Calculated properties

Crystal & Space group & System & Functional & Remark & Result \\
\hline
m-O$_2$Zr & - & Si$_{\mathrm{Zr}}$-O$_{\mathrm{i}}$, charge +1, spin 1/2, about C1 symmetry & DD-PBE0 on HSE06 geometries & - & net spin on all the O atoms 1.01 electrons; net spin on all the Si atoms -0.01 electrons; net spin on all the Zr atoms 0.00 electrons \\
cassiterite (O$_2$Sn) & - & point defect Zn$_{\mathrm{Sn}}$, charge 0, spin 1, about C2v symmetry & DD-PBE0 on HSE06 geometries & a lower, rearranged state exists & net spin on all the O atoms 2.04 electrons; net spin on all the Sn atoms -0.03 electrons; net spin on all the Zn atoms -0.01 electrons \\
cubic O$_3$Y$_2$ & Ia$\bar{3}$ & vanadium incorporated on the Y sublattice, charge -1, spin 3/2, on the Y site with 6 O at a mean 2.28 Å, about S6 symmetry & r2SCAN on HSE06 geometries & - & net spin on all the O atoms 0.23 electrons; net spin on all the V atoms 2.73 electrons; net spin on all the Y atoms 0.03 electrons \\